Compound  Space group  System  experiment  Theory  Lattice thermal cond. κ_latt ∥ c (T = 300 K, HSE06, Boltzmann eq.) [W/mK]
LiYF4  P4/nbm  temperature: 300  LiYF4 (I41/a): thermal conductivity 5.8 W/(m K) (single crystal, along c)  HSE06  4.45